Computed values

According to PBEsol on HSE06 geometries, a complex of a F-for-C substitution and a Ti-for-Si substitution in 4H-carborundum in P6_3mc, no. 186 (4H polytype, charge 0, spin 1/2, on the hexagonal site of Si and the quasi-cubic site of C, about Cs symmetry, nucleus: Si with 4 C at 1.88 to 1.90 Å, 5.21 Å from the atom with the most spin, mean of 2 alike) (remark: the isotropic part lacks core polarization) has a ²⁹Si isotropic hf coupling (Axx + Ayy + Azz)/3 of -21.8 MHz and a b(²⁹Si) (A∥ = a + 2b) of -1.41 MHz.